DFT results

Task: estimate the PBEsol result for Mo$_{2}$BC (010) (space group Cmcm).
Answer: surface energy σ 2.23 J m⁻²